## abstraction GaF₃(g) + CH₃(g) → GaF₂(g) + CH₃F(g)
ωB97X-D3(BJ) results
Hirshfeld charge on the Ga in the first product: 0.60 e
C-F distance (new bond in the second product): 1.39 Å
C-F Mayer bond order (new bond in the second product): 0.86
Hirshfeld charge on the C in the second product: -0.01 e